Computed values

With hybrid DFT (HSE06), we obtain for the complex formed by O substituting for N and S substituting for N (O_{N}–S_{N}) in AlN (ground-state structure at each charge state q) (remark: the pair may not be bound; not checked against measurements) a charge-state +2 relaxation volume, Fermi level pinned to the valence band edge of 11.5 Å^3, an Ω_rel for q = +2 with EF at the conduction-band minimum of 25.5 Å^3, a formation energy shift per percent of tensile biaxial (001) strain, q = +2, at EF = EV of -60 meV/% and a formation energy change per unit tensile strain under [100] uniaxial stress, q = +2, EF at the valence band maximum of -21 meV/%. With DFT (r2SCAN), we obtain for the complex formed by a substitutional Pd atom and an interstitial H atom (Pd_{Si}–H_{i}) in Si (ground-state structure at each charge state q) a relaxation volume in charge state 0 of 1.2 Å^3, a lowest (most negative or least positive) strain derivative of the formation energy among defect orientations, (001) biaxial tension, q = 0 of -88 meV/%, a maximum dE_f/dε over defect orientations for biaxial tensile strain in the (001) plane, charge state 0 of 50 meV/%, a dE_f/dε for uniaxial stress ∥ [110] (ε > 0 in tension, q = 0, min. over orientations) of -94 meV/% and a strain derivative of the defect formation energy for uniaxial stress along [110] (tensile strain positive), charge state 0, maximum over defect orientations of 67 meV/%. Calculations on the complex formed by F substituting for O and La substituting for Al (F_{O}–La_{Al}) in sapphire (Al2O3) (ground-state structure at each charge state q) with DFT (r2SCAN) (remark: not checked against measurements) yield a charge-state +1 relaxation volume, Fermi level pinned to the valence band edge of 19.6 Å^3, an Ω_rel for q = +1 with EF at the conduction-band minimum of 27.5 Å^3, a formation energy shift per percent of tensile biaxial (001) strain, q = +1, at EF = EV of -552 meV/%, a strain sensitivity of the defect formation energy under [100] uniaxial tensile stress, signed minimum over orientations (q = +1, Fermi level at VBM) of -204 meV/% and an upper limit over orientations of the formation energy vs. tensile strain slope, uniaxial stress along [100], charge +1, Fermi energy at the valence band edge of -181 meV/%. With DFT (r2SCAN), we obtain for the complex formed by N substituting for O and Sn substituting for Ga (N_{O}–Sn_{Ga}) in monoclinic Ga2O3 (ground-state structure at each charge state q) (remark: not checked against measurements) a charge-state +1 relaxation volume, Fermi level pinned to the valence band edge of 8.3 Å^3 and an Ω_rel for q = +1 with EF at the conduction-band minimum of 15.5 Å^3.